TbCuSi (space group P6₃/mmc, hexagonal) by DFT (r2SCAN) -> shear modulus μ 61.0 GPa, Young's modulus (Y) 152 GPa, negative ratio of transverse to axial strain 0.25, density ρ 7.43 g/cm^3, K 97.8 GPa, universal elastic anisotropy index 0.73
Hf₃Ta₃N (space group Fd3̄m, cubic) by DFT (r2SCAN) -> shear modulus μ 63.6 GPa, Young's modulus (Y) 170 GPa, negative ratio of transverse to axial strain 0.34, density ρ 14.8 g/cm^3, K 173 GPa, universal elastic anisotropy index 0.14
LaNiPN (space group P4/nmm, tetragonal) by DFT (r2SCAN) -> shear modulus μ 88.0 GPa, Young's modulus (Y) 223 GPa, negative ratio of transverse to axial strain 0.27, density ρ 6.86 g/cm^3, K 157 GPa, universal elastic anisotropy index 0.07
Y₂RuCu₃Ga₄ (space group P4̄m2, tetragonal) by DFT (r2SCAN) -> shear modulus μ 50.6 GPa, Young's modulus (Y) 132 GPa, negative ratio of transverse to axial strain 0.31, density ρ 7.35 g/cm^3, K 114 GPa, universal elastic anisotropy index 0.32
ordered BeSn₀.₅Ge₀.₅As₂ (space group I4̄, tetragonal) by DFT (r2SCAN) -> shear modulus μ 51.4 GPa, Young's modulus (Y) 125 GPa, negative ratio of transverse to axial strain 0.21, density ρ 5.03 g/cm^3, K 71.9 GPa, universal elastic anisotropy index 0.31
Ca₃AuGe₃ (space group C2/m, monoclinic) by DFT (r2SCAN) -> shear modulus μ 40.5 GPa, Young's modulus (Y) 97.7 GPa, negative ratio of transverse to axial strain 0.21, density ρ 5.47 g/cm^3, K 54.2 GPa, universal elastic anisotropy index 0.20
Sc₆CSe₃S₂ (space group C2/m, monoclinic) by DFT (r2SCAN) -> shear modulus μ 66.6 GPa, Young's modulus (Y) 163 GPa, negative ratio of transverse to axial strain 0.22, density ρ 4.43 g/cm^3, K 98.1 GPa, universal elastic anisotropy index 0.23
LaNiIn6 (space group P4/mmm) by DFT (r2SCAN) -> shear modulus μ 29.0 GPa, Young's modulus (Y) 75.7 GPa, negative ratio of transverse to axial strain 0.31, density ρ 7.58 g/cm^3, K 65.3 GPa, universal elastic anisotropy index 0.27
ZnGe(SO4)3 (space group R3c) by DFT (r2SCAN) -> shear modulus μ 40.2 GPa, Young's modulus (Y) 102 GPa, negative ratio of transverse to axial strain 0.27, density ρ 3.33 g/cm^3, K 64.4 GPa, universal elastic anisotropy index 1.4
Cs2RbK2CuSb2 (space group R-3m) by r2SCAN+rVV10 -> shear modulus μ 9.2 GPa, Young's modulus (Y) 23.4 GPa, negative ratio of transverse to axial strain 0.28, density ρ 4.00 g/cm^3, K 17.5 GPa, universal elastic anisotropy index 3.2
ordered Hf₀.₅Zr₀.₅N (space group P6₃/mmc, hexagonal) by DFT (r2SCAN) -> shear modulus μ 189 GPa, Young's modulus (Y) 457 GPa, negative ratio of transverse to axial strain 0.21, density ρ 10.4 g/cm^3, K 263 GPa, universal elastic anisotropy index 0.01
CaLaPdPt (space group Amm2, orthorhombic) by DFT (r2SCAN) -> shear modulus μ 25.8 GPa, Young's modulus (Y) 69.1 GPa, negative ratio of transverse to axial strain 0.34, density ρ 8.26 g/cm^3, K 69.4 GPa, universal elastic anisotropy index 0.48
Nb12GaSn3 (space group Pmmm) by DFT (r2SCAN) -> shear modulus μ 37.4 GPa, Young's modulus (Y) 105 GPa, negative ratio of transverse to axial strain 0.40, density ρ 8.74 g/cm^3, K 171 GPa, universal elastic anisotropy index 0.41
La₂SnBi₅ (space group Cmmm, orthorhombic) by r2SCAN+rVV10 -> shear modulus μ 14.0 GPa, Young's modulus (Y) 38.8 GPa, negative ratio of transverse to axial strain 0.39, density ρ 9.88 g/cm^3, K 58.2 GPa, universal elastic anisotropy index 2.7
V₄CrRh (space group Cmmm, orthorhombic) by DFT (r2SCAN) -> shear modulus μ 97.5 GPa, Young's modulus (Y) 244 GPa, negative ratio of transverse to axial strain 0.25, density ρ 7.65 g/cm^3, K 165 GPa, universal elastic anisotropy index 0.20
AgGe₂BO₆ (space group C2/c, monoclinic) by DFT (r2SCAN) -> shear modulus μ 37.1 GPa, Young's modulus (Y) 95.5 GPa, negative ratio of transverse to axial strain 0.29, density ρ 4.74 g/cm^3, K 65.9 GPa, universal elastic anisotropy index 1.6
La₃Ru₂Sn₇ (space group Cmmm, orthorhombic) by DFT (r2SCAN) -> shear modulus μ 33.9 GPa, Young's modulus (Y) 89.1 GPa, negative ratio of transverse to axial strain 0.31, density ρ 7.74 g/cm^3, K 79.2 GPa, universal elastic anisotropy index 0.19
MgIn₂ (space group Immm, orthorhombic) by DFT (r2SCAN) -> shear modulus μ 12.4 GPa, Young's modulus (Y) 34.2 GPa, negative ratio of transverse to axial strain 0.38, density ρ 5.86 g/cm^3, K 46.4 GPa, universal elastic anisotropy index 0.67
AgAl₃(BO₃)₄ (space group R32, rhombohedral) by DFT (r2SCAN) -> shear modulus μ 96.7 GPa, Young's modulus (Y) 246 GPa, negative ratio of transverse to axial strain 0.27, density ρ 3.94 g/cm^3, K 168 GPa, universal elastic anisotropy index 0.76
Sr₂Ir₃AuGa₄ (space group P4̄m2, tetragonal) by DFT (r2SCAN) -> shear modulus μ 26.6 GPa, Young's modulus (Y) 73.9 GPa, negative ratio of transverse to axial strain 0.39, density ρ 10.5 g/cm^3, K 108 GPa, universal elastic anisotropy index 1.9
Cs₃HS₂O₈ (space group C2/m, monoclinic) by DFT (r2SCAN) -> shear modulus μ 10.5 GPa, Young's modulus (Y) 27.4 GPa, negative ratio of transverse to axial strain 0.30, density ρ 3.87 g/cm^3, K 22.4 GPa, universal elastic anisotropy index 1.6
double perovskite LiSr₂ReO₆ (space group Fm3̄m, cubic) by DFT (r2SCAN) -> shear modulus μ 60.3 GPa, Young's modulus (Y) 152 GPa, negative ratio of transverse to axial strain 0.26, density ρ 6.38 g/cm^3, K 105 GPa, universal elastic anisotropy index 0.35
NbIr₂Pt (space group P4/mmm, tetragonal) by DFT (r2SCAN) -> shear modulus μ 176 GPa, Young's modulus (Y) 445 GPa, negative ratio of transverse to axial strain 0.27, density ρ 18.5 g/cm^3, K 317 GPa, universal elastic anisotropy index 0.19
Y₃Ga (space group Immm, orthorhombic) by DFT (r2SCAN) -> shear modulus μ 37.3 GPa, Young's modulus (Y) 90.1 GPa, negative ratio of transverse to axial strain 0.21, density ρ 5.01 g/cm^3, K 50.9 GPa, universal elastic anisotropy index 0.33
Cu₃(PO₄)₂ (space group R3, rhombohedral) by DFT (r2SCAN) -> shear modulus μ 33.7 GPa, Young's modulus (Y) 86.0 GPa, negative ratio of transverse to axial strain 0.28, density ρ 4.11 g/cm^3, K 63.8 GPa, universal elastic anisotropy index 0.24
Ca₂Cu₄AlSi₃ (space group P4̄m2, tetragonal) by DFT (r2SCAN) -> shear modulus μ 55.3 GPa, Young's modulus (Y) 139 GPa, negative ratio of transverse to axial strain 0.26, density ρ 4.55 g/cm^3, K 97.0 GPa, universal elastic anisotropy index 0.28
MgZrZn₂ (space group P4/mmm, tetragonal) by DFT (r2SCAN) -> shear modulus μ 54.7 GPa, Young's modulus (Y) 136 GPa, negative ratio of transverse to axial strain 0.24, density ρ 5.74 g/cm^3, K 88.4 GPa, universal elastic anisotropy index 1.5
Sr₂Pt₂Sb (space group C2/c, monoclinic) by r2SCAN+rVV10 -> shear modulus μ 33.8 GPa, Young's modulus (Y) 88.4 GPa, negative ratio of transverse to axial strain 0.31, density ρ 9.36 g/cm^3, K 76.3 GPa, universal elastic anisotropy index 0.13
BaPdPtSn (space group R3m, rhombohedral) by DFT (r2SCAN) -> shear modulus μ 25.4 GPa, Young's modulus (Y) 67.5 GPa, negative ratio of transverse to axial strain 0.33, density ρ 8.94 g/cm^3, K 62.6 GPa, universal elastic anisotropy index 1.2
Ti₃Pd₂Al₂ (space group R3̄m, rhombohedral) by DFT (r2SCAN) -> shear modulus μ 39.3 GPa, Young's modulus (Y) 107 GPa, negative ratio of transverse to axial strain 0.36, density ρ 6.18 g/cm^3, K 130 GPa, universal elastic anisotropy index 9.6
Y2RhPt3Ga4 (space group P-4m2) by DFT (r2SCAN) -> shear modulus μ 23.9 GPa, Young's modulus (Y) 67.8 GPa, negative ratio of transverse to axial strain 0.42, density ρ 10.5 g/cm^3, K 142 GPa, universal elastic anisotropy index 4.3
Ni₅PdS₈ (space group F4̄3m, cubic) by DFT (r2SCAN) -> shear modulus μ 42.0 GPa, Young's modulus (Y) 112 GPa, negative ratio of transverse to axial strain 0.33, density ρ 5.03 g/cm^3, K 109 GPa, universal elastic anisotropy index 0.02